Q: What does r2SCAN+U+rVV10 give for Ag14Co16Mn4TeO42 (P3, #143) (remark: the magnetic order is undecided)?
A: The maximum atomic magnetic moment μ_max is 2.66 μ_B, the saturation magnetization is 0.17 T and the lowest energy among non-FM spin configurations, referenced to FM is 0.0 meV per magnetic atom.

Task: estimate the DFT (r2SCAN) result for the MgHf4Nb6Pb4C8(001) surface (P2/m, #10).
Answer: electron work function 3.99 eV

Task: estimate the DFT (r2SCAN) result for cubic perovskite LiBaH3.
Answer: ΔHf -0.63 eV/atom

Task: estimate the DFT (r2SCAN) result for MnNi intermetallic (Imma, #74).
Answer: ΔHf -0.26 eV/atom

Q: What does DFT (r2SCAN) give for copper oxide (Cu15O8) (R-3m, #166)?
A: The ΔHf is -0.48 eV/atom.

Task: estimate the hybrid DFT (HSE06) result for rubidium copper protactinium sulfide (RbCu2PaS4) (C2/m, #12).
Answer: volume per atom 24.6 Å³/atom

Task: estimate the r2SCAN+D4 result for the (001) surface of AgTe (Pmmn).
Answer: surface energy 0.18 J/m²

Q: What does DFT (r2SCAN) give for magnesium titanium nitride (MgTiN2) (Pmc21, #26)?
A: The calculated minimum direct energy gap is 1.47 eV.

Q: What does DFT (r2SCAN) give for Sr2PtHfO6 (P21/c) (no spin)?
A: The volume per atom is 12.9 Å³/atom.

Task: estimate the DFT (r2SCAN) result for Co2Ni13 (P-1).
Answer: maximum atomic magnetic moment μ_max 2.00 μ_B, saturation magnetization 0.97 T, modulus of the electron spin polarization P(EF) 72 % and lowest energy among non-FM spin configurations, referenced to FM 51 meV per magnetic atom

Q: What does DFT (r2SCAN) give for Sc3Mn4Fe14In4Sn14 (Cmmm, #65)?
A: The compression modulus is 97 GPa.

Q: What does DFT (r2SCAN) give for Mg3Ag5 intermetallic (Cmmm, #65)?
A: The crystallographic density Dx is 7.16 g/cm³, the decomposition energy ΔEd (compound minus competing phases) is 18 meV per atom, the energy of cohesion is 2.59 eV/atom and the electronic density of states at the Fermi level N(EF) is 0.29 per eV per atom.

Task: estimate the DFT (r2SCAN) result for titanium nitride (Ti7N9) (P4/mmm, #123).
Answer: ΔHf -1.65 eV/atom

Task: estimate the RPBE result for Mn3Pd2 intermetallic (C2/m, #12) (remark: on (510)).
Answer: potential of zero charge (RPBE) -0.36 V and double-layer capacitance (RPBE) 20.9 μF/cm²

Task: estimate the r2SCAN+rVV10 result for Na5Bi6Te12 (P-3m1).
Answer: crystallographic density Dx 6.42 g/cm³, decomposition energy ΔEd (compound minus competing phases) 27 meV per atom, energy of cohesion 2.78 eV/atom and electronic density of states at the Fermi level N(EF) 0.25 per eV per atom

Q: What does hybrid DFT (HSE06) give for Ba2AlSbS2 (Pnma, #62)?
A: The calculated minimum direct energy gap is 1.74 eV, the calculated Eg^SOC is 1.66 eV, the crystallographic density Dx is 4.39 g/cm³ and the decomposition energy ΔEd (compound minus competing phases) is 5 meV per atom.

Task: estimate the hybrid DFT (HSE06) result for Hf3GeO8 (I-42m).
Answer: calculated minimum direct energy gap 6.10 eV and calculated Eg^SOC 6.10 eV

Task: estimate the DFT-PBEsol result for barium cobalt nickel silicide (Ba2CoNi3Si4) (P-4m2, #115).
Answer: ΔHf -0.52 eV/atom

Q: What does r2SCAN+rVV10 give for tetragonal BaWO4?
A: The volume per atom is 16.5 Å³/atom.

Task: estimate the DFT (r2SCAN) result for a (110) slab of calcium lead zirconium oxide (Ca2PbZrO6) (P21/c, #14).
Answer: surface energy 1.25 J/m²

Task: estimate the DFT-PBEsol result for Cr4SiB4 (Immm, #71).
Answer: shear modulus μ 191 GPa and modulus of elasticity 473 GPa

Q: What does hybrid DFT (HSE06) give for Ba3Hf2O7 (I4/mmm)?
A: The magnetic moment is 0.00 μB per atom.

Q: What does r2SCAN+rVV10 give for cesium lanthanum gallium silicide (Cs2La3Ga5Si4) (C2/m, #12)?
A: The crystallographic density Dx is 4.21 g/cm³, the decomposition energy ΔEd (compound minus competing phases) is 96 meV per atom, the energy of cohesion is 3.99 eV/atom and the electronic density of states at the Fermi level N(EF) is 0.33 per eV per atom.

Q: What does DFT (r2SCAN) give for copper aluminum fluoride (CuAlF6) (R-3, #148)?
A: The compression modulus is 57 GPa.